{"compound": "gaseous TaF4(OtBu)", "system": "name: (tert-butoxo)tetrafluorotantalum", "method": "binary-encounter-Bethe (BEB) theory on G0W0 levels//ωB97X-D3(BJ)", "remark": "not checked against measurements", "total electron ionization cross section at 15 eV [Å²]": 0.687, "total electron ionization cross section at 20 eV [Å²]": 4.48, "total electron ionization cross section at 30 eV [Å²]": 11.1, "total electron ionization cross section at 50 eV [Å²]": 17.6, "total electron ionization cross section at 70 eV [Å²]": 19.8, "total electron ionization cross section at 100 eV [Å²]": 20.4}
{"compound": "a free-standing (101) film of 6 cation layers cut from tetragonal (P42/nmc) Hf0.5Zr0.5O2", "system": "indexed on a 3.6 × 3.6 × 5.2 Å cell, Hf and Zr in alternate planes, bare, doped with 1 Ba for Hf and 1 O vacancy per 45 Å² cell, dopants in the second cation layer", "method": "one-shot HSE06 on r2SCAN+rVV10 orbitals and geometries", "remark": "not checked against measurements; the doped film is only metastable; the k-mesh can miss a band edge", "ionization energy of the surface near the dopants [eV]": 7.23, "far-side ionization potential (IP) [eV]": 7.90, "surface electron affinity on the side of the slab closer to the dopants [eV]": 1.64, "electron affinity χ on the far side of the film [eV]": 2.31, "theoretical energy gap (counting any surface states) [eV]": 5.6}
{"compound": "HfZrO4", "space_group": "Pc", "system": "Mg on Hf's site next to W on Hf's site, polar orthorhombic phase, Hf and Zr in alternate (001) planes, charge -2, spin 1, about C1 symmetry, nucleus: O with 1 W at 2.06 Å, 1 Hf at 2.13 Å and 1 Zr at 2.14 Å, 2.06 Å from the atom with the most spin", "method": "PBEsol on HSE06 geometries", "¹⁷O isotropic hyperfine coupling constant [MHz]": 2.97, "A_dip(¹⁷O) (A∥ = A_iso + 2A_dip) [MHz]": 2.02, "C_Q(¹⁷O) [MHz]": 2.42, "net spin within the atom's Voronoi cell [electrons]": 0.080}
{"compound": "Si-Br scission by OH⁻ (aq., Si(SiH₃)₃-Br cluster for post-halogen-etch Si)", "system": "6 additional explicit water molecules, 1 M etchant, associative pathway, not the lowest path found", "method": "ωB97M-V/C-PCM//B3LYP-D4", "remark": "this method missed its lab check; rough, as a constrained structure stands in for a saddle", "effective activation Gibbs energy at 25 °C (maximum rise above the lowest preceding minimum, reactants included) [kJ/mol]": 38.2}
{"compound": "titanium trialuminide", "space_group": "#139", "system": "isolated [110] nanowire with a diameter of 1.33 nm, made, D0₂₂ structure, 48 atoms per repeat, Al₃₆Ti₁₂", "method": "r2SCAN", "fraction of bulk bonds broken in the ideal cut (bond cutoff 3.24 Å) [%]": 19, "ratio of undercoordinated to total atoms N_uc/N_tot for the ideal bulk truncation [%]": 58}
{"compound": "Ru(0001)-p(2×2)-O (θ = 1/4, hcp sites)", "system": "C atom (in C8H20N2Si; bonded to 2 H, N and C; C-N 1.50 Å, C-C 1.52 Å; one of 2 alike) of reacted SiH2(NEt2)2 (split into C8H20N2Si (on O and Ru) and 2 × H (on Ru)), at a coverage of 0.57/nm²", "method": "PBEsol ΔSCF on r2SCAN+rVV10 geometries", "remark": "not checked against measurements; other products may be lower", "core-level C 1s binding-energy shift (relative to C bonded to 2 H, N and C in gaseous SiH2(NEt2)2, after adding the adsorbate-free surface's work function) [eV]": -0.51}
{"compound": "InGaZnO4", "space_group": "P2/m", "system": "Zn on Ga's site next to a vacancy of Ga, with its cations ordered, net spin 3 μB at charge +1 and 2 μB at charge 0, in a metastable form at charge +1", "method": "r2SCAN", "remark": "the same atoms are lower as another defect; one charge would lose its carrier to a band; such values missed their lab check", "lattice relaxation energy in charge state 0, starting from the relaxed structure of charge state +1 [eV]": 0.39}
{"compound": "atomic S adsorbate on the CoAl (110) facet terminated by both Al and Co", "system": "most favorable site, 1.5 S atoms nm⁻²", "method": "rev-vdW-DF2", "remark": "this method missed its lab check on pure metals", "sulfur chemisorption energy (gas reference: H₂S minus H₂, exothermic negative) [eV]": -2.11}
{"compound": "CH2NC adsorbed on Ni-terminated δ-Ni2Si(100) (axes b < a < c) precovered with 15.3 Si per nm²", "system": "1.05 nm² cell", "method": "rev-vdW-DF2", "minimum adsorbate–surface C–Si distance [Å]": 1.88, "longest C-N bond length in the adsorbate [Å]": 1.44, "longest C-H bond length in the adsorbate [Å]": 1.11}
{"compound": "ZrSiO4", "space_group": "I41/amd", "system": "P on Si's site next to interstitial H, charge -1, spin 1/2, about C1 symmetry, nucleus: H with 1 P at 1.38 Å, part of the defect, 5.06 Å from the atom with the most spin", "method": "PBEsol on HSE06 geometries", "remark": "this charge is never the stable one", "¹H isotropic hyperfine coupling constant [MHz]": 1.40, "¹H anisotropic hyperfine constant b (A∥ = a + 2b) [MHz]": 0.59, "net spin within the atom's Voronoi cell [electrons]": 0.004}
{"compound": "amorphous Ga-Zn-O with Ga:Zn = 1:2", "system": "Zn atom (neighbours O at 1.95, 2.00 and 2.32 Å; H at 1.56 Å; nearest metal Zn at 2.77 Å; 1.56 Å from the defect) at an O vacancy holding one H (charge -1; as H on metal; the missing O was bonded to 1 Ga and 2 Zn; nearest metals Zn at 1.5 Å, Ga at 1.6 Å, Zn at 1.9 Å, Ga at 3.2 Å and Zn at 3.2 Å)", "method": "LAK on r2SCAN geometries", "remark": "such values missed their lab check; a learned potential made the glass; metals trap two of the electrons, and in HSE06 such forms are almost never as stable as charge +1; the sign means little, as η is near 1", "⁶⁷Zn C_Q [MHz]": 36.3, "electric-field-gradient (EFG) asymmetry η": 0.97}
{"compound": "bilayer of GaSe-type Ga2SeTe (Se-Ga-Ga-Te from the bottom) in AbbA BaaB stacking", "system": "stacking sequence read from the bottom up, capital letters denote anions", "method": "rev-vdW-DF2 with spin-orbit coupling", "remark": "not checked against measurements", "theoretical energy gap [eV]": 0.5}
{"compound": "ZB indium(III) phosphide", "system": "magnesium at the indium position adjacent to oxygen at the phosphorus position, most stable configuration of each charge state", "method": "r2SCAN", "lowest principal value of the force dipole tensor at defect charge q = 0 (positive when it dilates the crystal) [eV]": -11.5, "intermediate eigenvalue of the elastic dipole tensor in charge state 0 (positive for lattice expansion) [eV]": -11.5, "maximum eigenvalue of the elastic dipole tensor P_ij for q = 0 (positive = expansive) [eV]": -11.2}
{"compound": "dissociation of adsorbed CH₂CHCH₂ into adsorbed CH₂CHCH and H on Al/Ir-terminated IrAl(110) with 3.9 preadsorbed Al atoms per nm²", "system": "cell cross-section 1.02 nm^2", "method": "optB88-vdW//rev-vdW-DF2", "remark": "not checked against measurements", "ΔE_rxn (species adsorbed separately) [eV]": -0.29}
{"compound": "Cu(P(CH3)3)Cp adsorbed on Al-terminated θ-CuAl2(001) precovered with 16.4 H per nm²", "system": "cell cross-section 1.83 nm^2", "method": "r2SCAN+rVV10//rev-vdW-DF2", "remark": "the same calculation in rev-vdW-DF2 missed its lab check on clean surfaces; may include a further rebuilding of the surface", "formation energy (against Cu(P(CH3)3)Cp(g)) [eV]": -1.12, "adsorption energy difference from the bare surface (positive if weaker) [eV]": 0.66}
{"compound": "gas-phase dissociative electron attachment e⁻ + Ti(NMe2)3(OSiH3) → Ti(NMe2)2(OSiH3) + NMe2⁻", "method": "r2SCAN-D4//ωB97X-D3(BJ)", "remark": "not checked against measurements", "0 K thermochemical threshold energy [eV]": 2.92}